First-principles data

* bare Ru(0001), Si atom (bonded to 3 H and N) of intact adsorbed SiH3(NiPr2), coverage 0.99 per nm²: PBEsol ΔSCF on r²SCAN+rVV10 geometries (remark: its lab check passed, but had no case like this; at best metastable, as a reacted form is lower; the hole is probably overscreened in this small cell; a charge-transfer final state, so the main line may lie higher) core-level Si 2p3/2 binding energy (from the Fermi level, calibrated to one measured line) 100.88 eV
* dehydrated amorphous SiO₂ with strained, exposed Si sites and 1.4 free OH/nm², surface Si atom (bonded to 3 O, and to N of the adsorbate; 1.4 Å below the adsorbate-free surface's top heavy atom) beside reacted SiH2(NEt2)2 (split into C4H12NSi (on O) and C4H10N (on Si)), coverage 0.69 × 10¹⁴ cm⁻²: PBEsol ΔSCF on r²SCAN+rVV10 geometries (remark: its lab check passed, but had no case like this; one small patch, and a learned potential made the glass; the surface is metastable, as it has a lower form; other products may be lower) core-level Si 2p3/2 binding energy (from the vacuum level of the adsorbate-free surface, calibrated to one measured line) 107.90 eV, core-level Si 2p3/2 binding-energy shift (relative to the substrate's own line) -0.67 eV
* Si(100)-(2×1), with one OH and one H on each dimer, and every OH on the same side of the row, surface Si atom (bonded to O and Si, and to F and Cl of the adsorbate; 0.6 Å above the adsorbate-free surface's top heavy atom) beside reacted ClF3 (split into Cl (on Si) and 3 × F (on Si)), coverage 0.85 per nm²: r²SCAN ΔSCF on r²SCAN+rVV10 geometries (remark: other products may be lower) core-level Si 2p3/2 binding energy (from the vacuum level of the adsorbate-free surface, calibrated to one measured line) 106.85 eV, core-level Si 2p3/2 binding-energy shift (relative to the substrate's own line) 3.28 eV, initial-state part of the Si 2p3/2 shift (relative to the substrate's own line) 1.75 eV, final-state (screening) part of the Si 2p3/2 shift (relative to the substrate's own line) 1.53 eV
* β-Si3N4(0001) with 6.0 Si-H and 6.0 NH per nm², surface Si atom (bonded to 4 N; 1.6 Å below the surface's top heavy atom; one of 9 alike): r²SCAN ΔSCF on r²SCAN+rVV10 geometries (remark: its lab check passed, but had no case like this) core-level Si 2p3/2 binding energy (from the vacuum level, calibrated to one measured line) 105.75 eV
* clean Si-Co-Si trilayer-terminated CoSi₂(111), surface Si atom (bonded to 3 Co and 3 Si, and to N of the adsorbate; 0.1 Å below the adsorbate-free surface's top heavy atom) beside intact adsorbed MeNH2, coverage 0.91 × 10¹⁴ cm⁻²: RPBE ΔSCF on r²SCAN+rVV10 geometries (remark: its lab check passed, but had no case like this) core-level Si 2p3/2 binding energy (from the Fermi level, calibrated to one measured line) 99.58 eV, core-level Si 2p3/2 binding-energy shift (relative to the substrate's own line) 0.09 eV
* pristine RuAl(110), Si atom (bonded to 4 C) of intact adsorbed SiMe4, coverage 1.00 × 10¹⁴ cm⁻²: PBEsol ΔSCF on r²SCAN+rVV10 geometries (remark: its lab check passed, but had no case like this; the hole is probably overscreened in this small cell) core-level Si 2p3/2 binding energy (from the Fermi level, calibrated to one measured line) 100.29 eV
* Al₂O₃(0001) (α phase, clean surface), Si atom (in SiH2; bonded to 2 H, and to 3 O of the surface) of reacted SiH2Cl2 (split into SiH2 (on O) and 2 × Cl (on Al)), coverage 0.73 × 10¹⁴ cm⁻²: r²SCAN ΔSCF on r²SCAN+rVV10 geometries (remark: its lab check passed, but had no case like this; other products may be lower) core-level Si 2p3/2 binding energy (from the vacuum level of the adsorbate-free surface, calibrated to one measured line) 106.58 eV
* bare monoclinic HfO2(-111), Si atom (in C4H12NSi; bonded to 2 H and N, and to O of the surface) of reacted SiH2(NHtBu)2 (split into C4H12NSi (on Hf and O) and C4H10N (on Hf)), coverage 0.76 per nm²: HSE06 ΔSCF on r²SCAN+rVV10 geometries (remark: its lab check passed, but had no case like this; other products may be lower) core-level Si 2p3/2 binding energy (from the vacuum level of the adsorbate-free surface, calibrated to one measured line) 107.21 eV